{"formula": "P4/nmm NdSF(001) on F-43m GaAs(100)", "xc": "r²SCAN+rVV10", "work of separation [J/m²]": 1.04, "shortest distance across [Å]": 2.61, "interface dipole [eV]": -0.165}
{"formula": "P42/mnm MoO2(101) on R-3m Sr3V2O8(0001)", "xc": "r²SCAN+rVV10 with HSE06 band edges", "remark": "this method failed a lab check: a barrier's change between two metals on one substrate", "electron barrier [eV]": 0.393, "hole barrier [eV]": 4.84}
{"formula": "Na(110) [Im-3m] deposited on Cu3Sn(100) [Pmmn], coincidence cell 2", "xc": "r²SCAN+rVV10", "work of separation [J/m²]": 1.17, "shortest distance across [Å]": 2.72, "contact potential [eV]": -1.86}
{"formula": "BaPbO3(110) [Imma] deposited on YVO4(110) [I41/amd]", "xc": "r²SCAN+rVV10", "work of separation [J/m²]": 1.09, "shortest distance across [Å]": 2.21, "interface dipole [eV]": -2.07}
{"formula": "interface between TiN(001) and Si-terminated Ti3SiC2(0001)", "xc": "r²SCAN+rVV10", "work of separation [J/m²]": 1.89, "work of adhesion (at most twice the metal's surface energy) [J/m²]": 1.89, "contact angle [degrees]": 86.4, "spacing [Å]": 2.59}
{"formula": "InNbO4(010) [P2/c] deposited on 4H SiC(11-20)", "xc": "r²SCAN+rVV10", "work of separation [J/m²]": 3.31, "shortest distance across [Å]": 1.67, "interface dipole [eV]": 0.131}
{"formula": "La2BiO2(101) [I4/mmm] deposited on TiSi2(111) [Fddd]", "xc": "r²SCAN+rVV10", "work of separation [J/m²]": 1.39, "shortest distance across [Å]": 1.69, "contact potential [eV]": -2.28}
{"formula": "interface between Ga3Zr and a-HfSiO4", "xc": "r²SCAN", "remark": "a learned potential made the glass; this method failed a lab check: effective work function on HfO₂", "effective work function [eV]": 4.14}